LDA run on ordered Zr₀.₅Ti₀.₅Si (Pmmn), under an applied pressure of 12 GPa finished: density of states within about 0.2 eV of the Fermi level = 0.365 states/eV per atom
LDA run on CuReS₂Se₂ (P3m1) finished: density of states within about 0.2 eV of the Fermi level = 0.832 states/eV per atom